A neutral Mo vacancy (V<sub>Mo</sub>) (site 3 of 3) in ordered W<sub>0.25</sub>Mo<sub>0.75</sub>SSe (No. 156) (36-atom supercell) was studied in r2SCAN+D3(BJ), where its average outward relaxation of the first-neighbor shell around the defect equals 0.039 Å and its largest displacement magnitude among host-lattice atoms equals 0.197 Å.
A neutral Si vacancy (next to 3 Mo, 5 Si and 2 W) in W2MoSi6 (C222) (36-atom cell) was studied in GGA-PBEsol, where its average outward relaxation of the first-neighbor shell around the defect equals -0.059 Å and its largest displacement magnitude among host-lattice atoms equals 0.181 Å.
Within GGA-PBE, a neutral Te vacancy in wurtzite ZnTe (P63mc) (under +1% of biaxial strain in the (0001) plane, 36-atom cell) is found to have an average outward relaxation of the first-neighbor shell around the defect of -0.073 Å and a largest displacement magnitude among host-lattice atoms of 1.299 Å.
A neutral Cl-on-N antisite defect (Cl<sub>N</sub>) in HfNCl (hafnium chloronitride) (No. 166) (+1.6% biaxial strain in the (0001) plane of the ordered structure, 24-atom supercell) was studied in PBE+D3(BJ), where its average outward relaxation of the first-neighbor shell around the defect equals 0.309 Å and its largest displacement magnitude among host-lattice atoms equals 0.332 Å.
Within PBE+D3(BJ), a neutral W vacancy (V<sub>W</sub>) (site 1 of 3) in ordered W<sub>0.75</sub>Mo<sub>0.25</sub>Se<sub>2</sub> (No. 25) (24-atom supercell) is found to have an average outward relaxation of the first-neighbor shell around the defect of -0.037 Å and a largest displacement magnitude among host-lattice atoms of 0.053 Å.
A neutral O vacancy (V<sub>O</sub>) (site 1 of 2) in ordered Mg<sub>0.5</sub>Zn<sub>0.5</sub>O (No. 26) (32-atom supercell) was studied in GGA-PBE, where its average outward relaxation of the first-neighbor shell around the defect equals -0.110 Å and its largest displacement magnitude among host-lattice atoms equals 0.291 Å.
Within GGA-PBE, a neutral O vacancy (V<sub>O</sub>) (next to 3 Al and 1 Cd) in ordered Zn<sub>0.5</sub>Cd<sub>0.5</sub>Al<sub>2</sub>O<sub>4</sub> (No. 216) (28-atom supercell) is found to have an average outward relaxation of the first-neighbor shell around the defect of -0.109 Å and a largest displacement magnitude among host-lattice atoms of 0.622 Å.
A neutral S vacancy (V<sub>S</sub>) in CoSbS (cobalt sulfoantimonide) (No. 198) (24-atom supercell) was studied in r²SCAN, where its average outward relaxation of the first-neighbor shell around the defect equals -0.033 Å and its largest displacement magnitude among host-lattice atoms equals 0.362 Å.
Within GGA-PBE, a neutral Al-on-In antisite defect (Al<sub>In</sub>) (site 3 of 3) in Al<sub>2</sub>In<sub>3</sub>N<sub>6</sub>Sc (No. 156) (36-atom supercell) is found to have an average outward relaxation of the first-neighbor shell around the defect of -0.224 Å and a largest displacement magnitude among host-lattice atoms of 0.266 Å.
Within GGA-PBE, a neutral Al-on-Ta antisite in TiTaAl6 (P4/mmm) (32-atom cell) is found to have an average outward relaxation of the first-neighbor shell around the defect of 0.028 Å and a largest displacement magnitude among host-lattice atoms of 0.055 Å.
A neutral B-on-P antisite (3-fold site) in InBP2 (R3m) (28-atom cell) was studied in DFT-LDA, where its average outward relaxation of the first-neighbor shell around the defect equals -0.227 Å and its largest displacement magnitude among host-lattice atoms equals 0.378 Å.
Within GGA-PBE, a neutral Sn-on-Ge antisite defect (Sn<sub>Ge</sub>) in ordered Sn<sub>0.5</sub>Ge<sub>0.25</sub>Si<sub>0.25</sub> (No. 160) (28-atom supercell) is found to have an average outward relaxation of the first-neighbor shell around the defect of 0.129 Å and a largest displacement magnitude among host-lattice atoms of 0.129 Å.